DFT results

| Compound | Space group | Theory | Result |
|---|---|---|---|
| NaPbSeF | P4/nmm, #129 | optB88-vdW | volume 22 Å³/atom |
| FeCo9Pt2 | P3m1, #156 | GGA-PBEsol | density of states within about 0.4 eV of the Fermi level 0.990 states/eV per atom; spin polarisation near the Fermi level -50.10 %; largest spin moment on one atom 2.638 μB |
| TaTi2Se4Te2 | P3m1, #156 | SCAN+rVV10 | volume 25 Å³/atom |
| Be8ZrTa3 | Fmmm | r²SCAN | elastic Debye temperature 591.9 K |